Computed values

Within r2SCAN, Sr4PtAg (space group No. 15) is found to have an avg. Bader vol. (Sr) of 28.8 Å3, an avg. Bader vol. (Pt) of 55.7 Å3 and an avg. Bader vol. (Ag) of 63.7 Å3.

Within r2SCAN, Ba2Mn3Sb2O2 (space group I4/mmm) is found to have an avg. Bader vol. (Ba) of 24.6 Å3, an avg. Bader vol. (Mn) of 14.8 Å3, an avg. Bader vol. (Sb) of 37.2 Å3 and an avg. Bader vol. (O) of 14.7 Å3.

Within r2SCAN, CuAg2Zn5 (space group No. 139) is found to have an avg. Bader vol. (Cu) of 13.6 Å3, an avg. Bader vol. (Ag) of 17.3 Å3 and an avg. Bader vol. (Zn) of 13.3 Å3.

Within r2SCAN, La6InSi2 (space group No. 71) is found to have an avg. Bader vol. (La) of 30.2 Å3, an avg. Bader vol. (In) of 44.2 Å3 and an avg. Bader vol. (Si) of 29.1 Å3.

Within r²SCAN+U, MnGaAm2O6 (space group No. 14) is found to have an avg. Bader vol. (Mn) of 7.6 Å3, an avg. Bader vol. (Ga) of 6.8 Å3, an avg. Bader vol. (Am) of 16.7 Å3 and an avg. Bader vol. (O) of 11.6 Å3.

ScZr2Te4 (space group C2/m) was studied in r²SCAN+rVV10, where its avg. Bader vol. (Sc) equals 11.9 Å3, its avg. Bader vol. (Zr) equals 16.3 Å3 and its avg. Bader vol. (Te) equals 37.0 Å3.

Within r²SCAN+rVV10, Sr3SnTe4 (space group P4/mmm) is found to have an avg. Bader vol. (Sr) of 20.3 Å3, an avg. Bader vol. (Sn) of 27.9 Å3 and an avg. Bader vol. (Te) of 49.5 Å3.

Yb8Si11 (space group No. 44) was studied in r2SCAN, where its avg. Bader vol. (Yb) equals 16.6 Å3 and its avg. Bader vol. (Si) equals 23.2 Å3.

Zr2TiNiPd3As4 (space group No. 6) was studied in r2SCAN, where its avg. Bader vol. (Zr) equals 13.9 Å3, its avg. Bader vol. (Ti) equals 10.7 Å3, its avg. Bader vol. (Ni) equals 13.1 Å3, its avg. Bader vol. (Pd) equals 18.3 Å3 and its avg. Bader vol. (As) equals 20.9 Å3.

Hf2VPt (space group No. 123) was studied in r2SCAN, where its avg. Bader vol. (Hf) equals 15.7 Å3, its avg. Bader vol. (V) equals 16.3 Å3 and its avg. Bader vol. (Pt) equals 24.6 Å3.

Tl2(SeH)I (space group No. 11) was studied in r²SCAN+rVV10, where its avg. Bader vol. (Tl) equals 30.6 Å3, its avg. Bader vol. (H) equals 6.7 Å3, its avg. Bader vol. (Se) equals 31.9 Å3 and its avg. Bader vol. (I) equals 45.9 Å3.

P2TeSe6 (space group No. 146) was studied in r²SCAN+rVV10, where its avg. Bader vol. (P) equals 14.9 Å3, its avg. Bader vol. (Te) equals 23.2 Å3 and its avg. Bader vol. (Se) equals 31.4 Å3.

Within r2SCAN, AgAsSeS (space group No. 6) is found to have an avg. Bader vol. (Ag) of 20.2 Å3, an avg. Bader vol. (As) of 19.4 Å3, an avg. Bader vol. (Se) of 25.6 Å3 and an avg. Bader vol. (S) of 23.8 Å3.

C7H7NO4S (space group No. 14) was studied in r²SCAN+rVV10, where its avg. Bader vol. (C) equals 10.3 Å3, its avg. Bader vol. (H) equals 5.7 Å3, its avg. Bader vol. (O) equals 16.8 Å3, its avg. Bader vol. (N) equals 7.0 Å3 and its avg. Bader vol. (S) equals 6.8 Å3.

Within r2SCAN, scheelite-type barium molybdate (space group No. 88) is found to have an avg. Bader vol. (Ba) of 23.9 Å3, an avg. Bader vol. (Mo) of 10.5 Å3 and an avg. Bader vol. (O) of 16.5 Å3.

C6H18N16O6 (space group No. 2) was studied in r²SCAN+rVV10, where its avg. Bader vol. (C) equals 5.5 Å3, its avg. Bader vol. (H) equals 2.8 Å3, its avg. Bader vol. (O) equals 16.5 Å3 and its avg. Bader vol. (N) equals 12.9 Å3.